Simulation summary

formula	system	theory	bond length averaged over the stretching bonds [Å]
α-cristobalite SiO2(101) with 4.9 single silanols per nm²	band of the O-H stretch of weakly hydrogen-bonded OH bonded to Si (the lower in wavenumber of 2 such; one mode per cell) at the reacting site before the step O-H* + GaMe3 → O-GaMe2* + CH4, 1.6 nm² cell	rev-vdW-DF2	0.981